Computed values

formula, symmetry, method, formation energy [eV/atom]
Rb2NaScBr6, "Fm-3m, cubic", r2SCAN+rVV10, -1.97
LaAu2Bi, "Fm-3m, cubic", r2SCAN+rVV10, -0.70
Zr3CrCo8, "R3m, rhombohedral", r²SCAN, -0.17
AlSe (aluminium monoselenide), "P-6m2, hexagonal", r2SCAN+rVV10, -0.82